| crystal | symmetry | theory | shear elastic modulus [GPa] | E [GPa] |
|---|---|---|---|---|
| α-Mo3Gd2O12 | - | r2SCAN+U | 33 | 86 |
| β′-As2Te3 | P21/m | r2SCAN+rVV10 | 20 | 48 |
| Pb3P2O8 | C2/c, No. 15 | r2SCAN | 23 | 57 |
| strontium manganese oxide Sr2MnO4 | I4/mmm, No. 139 | r2SCAN | 85 | 211 |